{"compound": "orthorhombic Ni5Ga2Al", "space_group": "No. 65", "method": "r2SCAN meta-GGA", "L* (CIELAB colour)": 81, "color coordinate a*": 0.00, "b* (CIELAB color)": 11, "CIELAB chroma C*": 11}
{"compound": "Tl2CrBr4", "space_group": "I4/mmm", "method": "r2SCAN+U+rVV10", "L* (CIELAB colour)": 43, "color coordinate a*": 1, "b* (CIELAB color)": -2, "CIELAB chroma C*": 3}